Ba2Mg4Sn3Sb [P-4m2, No. 115] | LDA (remark: doubtful) | density of states within about 0.4 eV of the Fermi level 0.249 states/eV per atom
Ba4La3YTe8 [R-3m, No. 166], neutral barium vacancy (site 2 of 2), 32-site supercell | HSE06 | density of states within about 0.4 eV of the Fermi level 0.370 states/eV per atom
TiCuAl [I4mm] | r2SCAN | density of states within about 0.4 eV of the Fermi level 0.651 states/eV per atom
Sc3Te4 [Pbam], neutral Te interstitial, 28-atom cell | MS0 | density of states within about 0.4 eV of the Fermi level 0.238 states/eV per atom
Ru3Pt4NiAl4 [Cm], Pb substituting for Pt (next to 3 Al and 5 Ru), 1 in 12 | HSE06 | density of states within about 0.4 eV of the Fermi level 0.472 states/eV per atom
Hf4TiCrC4 [C2/m], neutral C vacancy (next to 1 Cr, 3 Hf and 2 Ti), 30-atom cell | HISS | density of states within about 0.4 eV of the Fermi level 0.405 states/eV per atom
MoGe2O6 [C2/c, No. 15] | PBEsol | density of states within about 0.4 eV of the Fermi level 0.299 states/eV per atom | spin polarisation near the Fermi level 92.56 % | largest spin moment on one atom 1.135 μB
U2RhSi3 [P6/mmm] | PBEsol | density of states within about 0.4 eV of the Fermi level 1.836 states/eV per atom | spin polarisation near the Fermi level 52.41 % | largest spin moment on one atom 1.793 μB
LaCu2GaSn [P4/nmm, No. 129], neutral copper antisite on the lanthanum site, 30-site supercell | SOGGA11 | density of states within about 0.4 eV of the Fermi level 0.449 states/eV per atom
GeSi4C2 [Cm, No. 8], neutral silicon vacancy (site 7 of 8), 42-site supercell | OFR2 | density of states within about 0.4 eV of the Fermi level 0.166 states/eV per atom
Ca2Mg5As3N2 [I4/mmm, No. 139], neutral interstitial carbon, 24-site supercell | HSE06 | density of states within about 0.4 eV of the Fermi level 0.004 states/eV per atom
TiCu2Al [P2/m, No. 10], neutral aluminum antisite on the copper site (next to 4 Al, 6 Cu and 2 Ti), 36-site supercell | PBEsol | density of states within about 0.4 eV of the Fermi level 0.799 states/eV per atom
V3Pd4 [P6/mmm], neutral Pd-on-V antisite, 28-atom cell | r²SCAN+SOC | density of states within about 0.4 eV of the Fermi level 0.841 states/eV per atom
Au7CdInGa2 [C2] | BEEF-vdW (remark: doubtful: it relaxed to a cell whose proportions differ from the given one's by over 8%) | density of states within about 0.4 eV of the Fermi level 0.331 states/eV per atom
ZrNiSi2 [Cmcm], Al substituting for Ni, 1 in 8 | PBEsol (remark: doubtful: it relaxed to a cell whose proportions differ from the given one's by over 8%) | density of states within about 0.4 eV of the Fermi level 0.323 states/eV per atom
V2GaC MAX phase | LDA | density of states within about 0.4 eV of the Fermi level 0.543 states/eV per atom